DFT results

| crystal | space group | system | theory | calculated band gap [eV] |
|---|---|---|---|---|
| monoclinic WPt6Al6 | No. 8 | under biaxial strain of -1% in the (001) plane | PBEsol | 0.00 |
| trigonal InGa3Se3S | No. 156 | under biaxial strain of -1% in the (0001) plane | r2SCAN+rVV10 | 1.51 |
| tetragonal YCd4SbO4 | No. 123 | - | HSE06 | 0.58 |
| hexagonal AuCuV2Se4 | No. 187 | under 15 GPa pressure | PBE | 0.00 |